With r²SCAN, we obtain for N$_{2}$NaTa (R$\bar{3}$m, No. 166) (+1.5% biaxial strain in the (0001) plane) a strain energy E$_{s}$ of 8.431 meV per atom and a direction-averaged in-plane stress σ$_{ip}$ (positive for tension) of 7.405 GPa.
With PW91, we obtain for NbN (Fm-3m) a mean magnitude of the group velocity on the Fermi surface of 8.522 10⁵ m/s.